Calculations on NaZnCO3F (space group P-6m2) (at 2 GPa) with DFT (LDA) (remark: doubtful) yield a hole mass (harmonic mean over directions) of 2.465 m_e.
With DFT-PBEsol, we obtain for Mg3Zn2S3Se2 (space group R3m) a hole mass (harmonic mean over directions) of 0.426 m_e.
With DFT-PBE, we obtain for SrLi4Se2Br2 (space group P4/mmm) a hole mass (harmonic mean over directions) of 0.810 m_e.
Calculations on NbGaC2 (space group P6_3mc) with DFT-PBE yield a hole mass (harmonic mean over directions) of 0.731 m_e, a shear modulus (Hill average) of 57.62 GPa, a Young's modulus (Hill average) of 153.4 GPa, an elastic constant C11 of 262.5 GPa and an elastic constant C12 of 124.8 GPa.
With DFT-PBE, we obtain for Al3LuO6 (space group R3) (-1.6% uniaxial deformation along [1-100]) (remark: doubtful) a hole mass (harmonic mean over directions) of 2.379 m_e.
With DFT-PBEsol, we obtain for Sn2LaKO6 (space group P4/mmm) (+1.5% uniaxial deformation along [001]) (remark: doubtful) a hole mass (harmonic mean over directions) of 1.829 m_e.
With PBEsol+D3(BJ), we obtain for In3GaSe2S2 (space group P3m1) (-3% biaxial strain in the (0001) plane) a hole mass (harmonic mean over directions) of 0.291 m_e.
Calculations on PbGeTi2O6 (space group I4mm) (-3% biaxial strain in the (001) plane) with DFT-PBE yield a hole mass (harmonic mean over directions) of 0.874 m_e, an energy relative to the unstrained cell of 14.56 meV/atom and a mean in-plane stress, positive in tension of -5.624 GPa.
Calculations on protoenstatite (MgSiO3) (under biaxial strain of -1.2% in the (001) plane) with DFT (LDA) (remark: doubtful) yield a hole mass (harmonic mean over directions) of 2.646 m_e.
With DFT (LDA), we obtain for AlGa2ScO6 (space group R3) a hole mass (harmonic mean over directions) of 2.181 m_e.
Calculations on WMo3S5Se3 (space group Cm) (+2.4% biaxial strain in the (100) plane, other dimensions held) with PBE+D3(BJ) yield a hole mass (harmonic mean over directions) of 0.703 m_e, an energy relative to the unstrained cell of 16.51 meV/atom and a mean in-plane stress, positive in tension of 5.768 GPa.
Experimentally, unstrained Cu2O (Pn-3m) has a hole mass of 0.56 m_e. Calculations on Cu2O (space group Pn-3m) (+2.4% biaxial strain in the (001) plane, other dimensions held) with DFT (LDA) yield a hole mass (harmonic mean over directions) of 0.408 m_e, an energy relative to the unstrained cell of 11.77 meV/atom and a mean in-plane stress, positive in tension of 6.416 GPa.
With DFT-r2SCAN, we obtain for ordered Sn0.5Ge0.25Si0.25O2 (space group I-4) (remark: doubtful) a hole mass (harmonic mean over directions) of 9.033 m_e.
With DFT-PBEsol, we obtain for ordered BaCd0.5Hg0.5O2 (space group Pmn2_1) a hole mass (harmonic mean over directions) of 1.847 m_e.
Calculations on ordered ZnSe0.5Te0.5 (space group P3m1) with GLLB-SC yield a hole mass (harmonic mean over directions) of 0.242 m_e.
With DFT-PBE, we obtain for ZrAl6SrO12 (space group C2) (under biaxial strain of -3% in the (100) plane) a hole mass (harmonic mean over directions) of 2.217 m_e, an energy relative to the unstrained cell of 14.08 meV/atom and a mean in-plane stress, positive in tension of -6.090 GPa.
Calculations on ordered Ge0.5Si0.5O2 (space group P2_1) with PBE+D3 (remark: doubtful) yield a hole mass (harmonic mean over directions) of 2.880 m_e.
Calculations on GeTi2O6 (space group C222) (constrained to the GeHf2O6 lattice) with DFT-r2SCAN yield a hole mass (harmonic mean over directions) of 2.512 m_e.
Calculations on PtRb2S2 (space group Immm) (-3.6% [100] uniaxial strain, lateral dimensions fixed) with DFT-r2SCAN yield a hole mass (harmonic mean over directions) of 1.396 m_e.
With LDA (VWN), we obtain for SnPtS4 (space group P3m1) a hole mass (harmonic mean over directions) of 1.069 m_e.
Calculations on BiRb6As (space group P4/mmm) (at 4.5 GPa) with PBE+D3 yield a hole mass (harmonic mean over directions) of 0.773 m_e.
Calculations on ZnSrH2F2 (space group Cmmm) with DFT-PBE yield a hole mass (harmonic mean over directions) of 0.416 m_e.
With DFT-PBE, we obtain for AlGaBAs3 (space group P3m1) (under biaxial strain of -0.8% in the (0001) plane) (remark: doubtful: the gap is so narrow that the bands may be inverted) a hole mass (harmonic mean over directions) of 0.122 m_e.
With DFT (LDA), we obtain for SnTiPb2O6 (space group I4mm) (under biaxial strain of +0.8% in the (001) plane) (remark: doubtful) a hole mass (harmonic mean over directions) of 0.615 m_e.
With BLYP, we obtain for SiO2 (space group Fddd) (under biaxial strain of +0.5% in the (001) plane) a hole mass (harmonic mean over directions) of 2.442 m_e, an energy relative to the unstrained cell of 0.267 meV/atom and a mean in-plane stress, positive in tension of 0.586 GPa.
With DFT-PBE, we obtain for RbBr (space group Fm-3m) (on the lattice of KBr) a hole mass (harmonic mean over directions) of 1.183 m_e.
With DFT (LDA), we obtain for laurionite (HPbOCl) ([001]–[010] shear strain: +4.5%) (remark: doubtful) a hole mass (harmonic mean over directions) of 1.324 m_e.
With DFT-PBEsol, we obtain for Cs2HgS2 (space group Pbam) (+1.2% biaxial strain in the (010) plane) a hole mass (harmonic mean over directions) of 3.499 m_e, an energy relative to the unstrained cell of 0.739 meV/atom and a mean in-plane stress, positive in tension of 0.295 GPa.
Calculations on MgKCsTe2 (space group P-4m2) with PBEsol+SOC yield a hole mass (harmonic mean over directions) of 0.993 m_e.
Experimentally, unstrained SiC (alpha, wurtzite, P63mc) has a hole mass of 1 m_e (300 K). With GFN1-xTB (tight binding), we obtain for 21R-SiC (space group R3m) (+1% biaxial strain in the (0001) plane) a hole mass (harmonic mean over directions) of 0.884 m_e, an energy relative to the unstrained cell of 3.407 meV/atom and a mean in-plane stress, positive in tension of 4.760 GPa.
With DFT (LDA), we obtain for paraelectric SbSI (space group Pnma) (+2.4% uniaxial deformation along [010]) a hole mass (harmonic mean over directions) of 0.418 m_e, an energy relative to the unstrained cell of 2.513 meV/atom and a uniaxial stress, positive in tension of 1.216 GPa.
Calculations on ordered MoSe0.25Te1.75 (space group P3m1) (+0.5% uniaxial deformation along [1-100]) with DFT-PBEsol yield a hole mass (harmonic mean over directions) of 1.504 m_e.